Calculated properties

| Formula | Space group | Theory | Energy of formation [eV/atom] |
|---|---|---|---|
| monoclinic C14H18Cl2N2PdS2 | P21/c | r2SCAN+rVV10 | -0.14 |